{"compound": "uncovered (111) face of platinum", "system": "surface Pt atom (bonded to 9 Pt, and to F of the adsorbate; 0.1 Å above the adsorbate-free surface's top heavy atom; one of 2 alike) beside reacted XeF2 (split into Xe (on Pt) and 2 × F (on Pt)), adsorption density 0.94 nm⁻²", "method": "PBEsol ΔSCF on r2SCAN+rVV10 geometries", "remark": "its lab check passed, but had no case like this; other products may be lower", "EB(Pt 4f7/2) (EF = 0, calibrated to one experimental line) [eV]": 71.40, "Pt 4f7/2 relative binding energy (substrate line set to zero) [eV]": 0.34}